{"compound": "B1 magnesia", "system": "interstitial B atom (B_i), defects of charge +3, ignoring scattering from mobile carriers", "method": "HSE06 (partly with r2SCAN force constants) + T-matrix and Boltzmann transport", "remark": "the same calculation in r2SCAN missed its lab check on dopants that give free carriers; the defect's scattering is probably a little low", "κ_L at 300 K with 1 × 10¹⁷ defects/cm³ [W/(m·K)]": 54.8, "lattice thermal conductivity at 300 K for a defect concentration of 1 × 10¹⁸ cm⁻³ [W/(m·K)]": 54.5, "k_L (300 K, defect conc. 1e19 cm⁻³) [W/(m·K)]": 51.5, "lattice contribution to the thermal conductivity at 300 K with 1 × 10²⁰ defects per cm³ [W/(m·K)]": 36.2, "κ_lat(300 K) at a defect concentration of 1×10²¹ cm⁻³ [W/(m·K)]": 16.2}
{"compound": "gaseous Ir(allyl)2", "system": "name: bis(allyl)iridium", "method": "binary-encounter-Bethe (BEB) theory on Hartree-Fock orbitals with an ωB97M-V threshold", "remark": "not checked against measurements; its ionization threshold is unsure; Hartree-Fock's electronic state may differ from DFT's", "total electron ionization cross section at 8 eV [Å²]": 0.0744, "total electron ionization cross section at 10 eV [Å²]": 0.582, "total electron ionization cross section at 12 eV [Å²]": 1.68, "total electron ionization cross section at 15 eV [Å²]": 3.95, "total electron ionization cross section at 20 eV [Å²]": 8.35, "total electron ionization cross section at 30 eV [Å²]": 14.7}
{"compound": "4H-SiC (P63mc) with Ge on 2.78% of the C sites (1.3×10²¹ cm⁻³)", "system": "periodic array of neutral dopants, site beside 4 Si (quasi-cubic), at the undoped r2SCAN lattice, site symmetry 3m, no spin-orbit coupling", "method": "TASK on r2SCAN geometries", "remark": "not checked against measurements; another form is close in energy, and other methods may prefer it", "free carriers per dopant in the host bands": 0.00}
{"compound": "perovskite BaZrO3:Ca (4 Ca_Ba per 8 f.u.)", "system": "one quasi-random cell, stress-free, space group Pm", "method": "LDA", "remark": "not checked against measurements", "computed electronic band gap [eV]": 3.41}
{"compound": "amorphous InGaZnO4 of low density (4.75 g/cm³)", "system": "In atom (with a share of the trapped electrons; neighbours O at 2.09, 2.18, 2.26 and 2.38 Å; nearest metal In at 2.84 Å; 1.64 Å from the defect) at an O vacancy holding one H (charge -1; as H on metal; the missing O was bonded to 3 In; nearest metals In at 1.6 Å, In at 1.9 Å, In at 2.1 Å, Zn at 3.0 Å and Zn at 3.3 Å)", "method": "r2SCAN", "remark": "such values missed their lab check, which had only other elements; a learned potential made the glass; it may ionize in a larger cell; metals trap two of the electrons, and in HSE06 such forms are almost never as stable as charge +1; the sign means little, as η is near 1", "¹¹⁵In NMR quadrupolar coupling parameter C_Q [MHz]": 254, "electric field gradient asymmetry parameter": 0.88}
{"compound": "gaseous BMeBr", "system": "name: bromo(methyl)boron", "method": "ωB97M-V//ωB97X-D3(BJ)", "cation relaxation energy (E_relaxed − E_neutral geometry) [eV]": -1.36, "energy change of the anion on relaxation from the neutral geometry [eV]": -0.48}
{"compound": "Ta2N (ditantalum nitride)", "space_group": "P-3m1", "system": "random substitution of nitrogen by chlorine, 12.1 defects per 100 lattice sites, i.e. 36% of the N sublattice", "method": "PBEsol", "remark": "the lattice partly rebuilt itself on relaxing; a cell changed shape, which a film might not allow; not fully relaxed", "root mean square deviation (RMSD) of atomic positions from the lattice sites [Å]": 0.60, "largest principal strain against the perfect crystal at equal volume (in any cell, uncertain by up to 2 points) [%]": 16.0}
{"compound": "OH-terminated amorphous Ta2O5 (4.7 OH/nm²)", "system": "reaction O-H* + AlMe2(OiPr) → O-AlMe(OiPr)* + CH4 (first ligand exchange), A = 1.27 nm² per surface cell", "method": "rev-vdW-DF2//r2SCAN+rVV10", "remark": "not checked against measurements; one patch of a glass that a learned potential made", "reactant adsorption energy (negative if bound) [eV]": -2.26, "energy of the separated products relative to the separated reactants [eV]": -3.22, "reaction energy from separated reactants to adsorbed products, before desorption [eV]": -3.42, "E_des of the gaseous product [eV]": 0.21}
{"compound": "second intermediate in the aqueous cleavage of the Si-O bond of Si(CH3)(OH)2-OSiH3 (a cluster model of a low-k organosilicate) by HF with H3PO4", "system": "3 further explicit waters, etchant at 1 mol/L, its parts already together, associative path; at this point: adduct", "method": "ωB97M-V/SMD//B3LYP-D4", "Wiberg bond index (WBI) for the Si-O bond to the departing group": 0.31, "IAO charge on the central Si atom [e]": 1.84, "IAO charge on the leaving O [e]": -0.84, "bond order (Wiberg) of the new Si–F linkage": 0.53}
{"compound": "sublimation 1/2 Zr2(C8H14NO2)2(OiPr)6(s) → ZrC17H35NO5(g) (C8H14NO2 has SMILES COCCN=C(C)C=C(C)[O-])", "system": "molecular crystal, sp. gr. P-1, Z(primitive) = 1", "method": "PBE0-D4//rev-vdW-DF2", "remark": "the same calculation in rev-vdW-DF2 missed its lab check on differences between like compounds", "energy of sublimation in the static-lattice approximation [kJ/mol]": 138.6, "enthalpy of sublimation at 298 K, estimated as the static sublimation energy minus 2RT [kJ/mol]": 133.7}
{"compound": "[Sn(NH3)2(H2O)2]2+ cation in aqueous media", "system": "distorted seesaw, singlet", "method": "B3LYP-D4/C-PCM with no outer waters", "harmonic frequency of the highest-energy normal mode [1/cm]": 3814}
{"compound": "bare (110) face of molybdenum", "system": "Mo(CO)6 adsorbed on a full inhibitor layer of trimethylamine (bound by NMe3 → C3H8N* + ½ H2; 3.3 per nm²), A = 1.54 nm² per cell", "method": "r2SCAN+rVV10", "remark": "it binds more strongly between the inhibitors", "smallest separation between an O atom of the molecule and an H atom of an inhibitor [Å]": 2.57, "z-position of the precursor Mo relative to the top heavy atom of the undisturbed layer [Å]": 3.0, "net Bader charge on the adsorbed molecule [e]": -0.21}
{"compound": "C at the Σ13 (320)[001] STGB in fcc Cu", "system": "one segregated atom for every 0.69 nm² of boundary", "method": "PBEsol", "remark": "only its sign in r2SCAN was checked against measurements", "free-surface minus interface segregation energy per solute atom (Rice-Wang, negative = embrittling), with the solute at its as-cleaved surface site [eV]": 0.00}
{"compound": "reaction Si(CH3)2(N(CH3)2)* → N(CH3)2* + Si(CH3)2* on W(110)", "method": "rev-vdW-DF2", "remark": "this method missed its lab check", "E_TS − E_IS, with the adsorbed reactant as initial state [eV]": 0.68}
{"compound": "TiAl3 (titanium trialuminide)", "space_group": "I4/mmm", "system": "substitutional Ge impurity at the Al site (Ge_Al), most stable of the symmetry-inequivalent sites", "method": "optB86b-vdW on r2SCAN geometries", "remark": "not checked against measurements", "defect formation energy of dissolved Ge, chemical potentials fixed by bulk Ge and bulk Al [eV]": -0.17}
{"compound": "the gas-phase dissociation GeMe3Cl⁻ (in loosely held pieces) → GeMe3 + Cl⁻", "method": "ωB97M-V//ωB97X-D3(BJ)", "remark": "not checked against measurements; the ion is at best metastable; a dipole-bound anion wouldn't show in this basis", "reaction energy for dissociation at 0 K [eV]": 0.50}
{"compound": "the gas-phase dissociation HfCp2Cl → HfCpCl + Cp", "method": "ωB97M-V//ωB97X-D3(BJ)", "remark": "not checked against measurements; a ground state's spin is unsure; spin-contaminated", "D_0 [eV]": 4.52}
{"compound": "N dangling bond bonded to three Ga in the Al2O3/GaN(0001) interfacial region", "system": "1.0 Å into the GaN from interface 2, the N face, (000-1), of GaN against Al2O3, total charge 0, reaction: N• + H2 → N-H + H", "method": "LC-ωPBE", "remark": "one path at one site in one model; not checked against measurements", "E_TS relative to neutral DB + H2(g) [eV]": 0.57, "ΔE_FS vs. DB⁰ + H2(g) [eV]": -0.08, "ΔE_rxn (separated reactants → separated products) [eV]": -0.36}
{"compound": "PtAl intermetallic", "space_group": "P2_13", "system": "free-standing wire, 1.2 nm across and running along [100],, periodic Al19Pt19 cell of 38 atoms, current parallel to the wire, at 300 K", "method": "r2SCAN", "remark": "not checked against measurements", "ballistic conductance [G₀]": 3.34, "conductance per unit cross-section in the ballistic limit [×10¹⁵ S/m²]": 0.229, "(G_bal/A)/(G_bal/A)_bulk": 1.13, "σ/σ_bulk (same constant τ)": 0.452}
{"compound": "Si2ON2", "space_group": "Cmc21", "system": "H on N's site, in the growth that favours it most, with chemical potentials relative to the elements of -0.71 eV for H and -2.3 eV for N", "method": "r2SCAN with HSE06 band edges", "remark": "an unsure finite-size correction; not checked against measurements", "formation energy (charge -3, Fermi level at VBM) [eV]": 20.64}
{"compound": "Ta at the coincidence interface of Mo(110) with N-terminated WC-type TaN(0001)", "system": "one solute atom per 1.05 nm², matched at 15:14 surface cells, rotated by 0.4°, TaN strained by 1.4% and -0.7%", "method": "r2SCAN", "remark": "not checked against measurements; an idealized interface, with no sites tried inside the TaN", "lowest segregation energy, referenced to a substitutional site in bulk Mo (negative values favour segregation) [eV]": -0.61}
{"compound": "isolated system of one neutral rhodium atom and one neutral gold atom", "system": "positive sign corresponds to δ+ on Au, lowest electronic state obtained", "method": "scalar-relativistic r2SCAN", "dipole moment function μ(R) at R = 0.4 Å [D]": 0.14, "dipole moment function μ(R) at R = 0.45 Å [D]": -1.08, "dipole moment function μ(R) at R = 0.5 Å [D]": -3.81, "dipole moment function μ(R) at R = 0.6 Å [D]": -2.70, "dipole moment function μ(R) at R = 0.7 Å [D]": -2.92, "dipole moment function μ(R) at R = 0.8 Å [D]": -1.15}
{"compound": "one Al atom on free-standing monolayer 1H-WSe2 with one Se vacancy in the upper face", "system": "at the transition state for passing through", "method": "r2SCAN+rVV10", "height above the mid-plane of the sheet [Å]": -0.10, "Al Bader charge [e]": 2.12, "Hirshfeld magnetic moment of Al [μ_B]": 0.05, "total spin moment of the cell [μ_B]": 1, "r_min(Al–Se) [Å]": 2.34, "r_min(Al–W) [Å]": 2.45}
{"compound": "bulk YF3", "space_group": "Pnma", "system": "etch reaction YF3(s) + HCl(g) → YF2Cl(g) + HF(g)", "method": "r2SCAN+rVV10", "overall ΔE per removed atom [eV]": 4.81}